Simulation summary

Compound & Space group & Method & Atomic volume [A^3/atom] \\
\hline
WNbS4 & P-6m2, no. 187 & LDA & 17.5 \\